crystal & method & compression modulus [GPa] \\
\hline
pyrite-type palladium diarsenide & r²SCAN & 122 \\